DFT results

According to GGA-PBEsol, wurtzite Al0.75Sc0.25N with Ga on 16.7% of the cation sites ((0001) film at +2% biaxial strain, one quasi-random Al28Sc12Ga8N48 cell, single domain) (remark: not checked against measurements) has a stiffness matrix element C11 of 286 GPa, a stiffness matrix element C12 of 127 GPa, a stiffness matrix element C13 of 120 GPa, a stiffness matrix element C33 of 192 GPa and a stiffness matrix element C44 of 103 GPa. At the PBEsol ΔSCF on r2SCAN+rVV10 geometries level, a Cl atom (bonded to Al) of intact adsorbed AlMe2Cl on amorphous SiO2 with a surface Si-CH3 density of 4.1 nm⁻² (coverage 0.69 × 10¹⁴ cm⁻²) (remark: not checked against measurements; one small patch, and a learned potential made the glass) shows a core-level Cl 2p3/2 binding-energy shift (relative to Cl bonded to Al in gaseous AlMe2Cl) of -2.10 eV.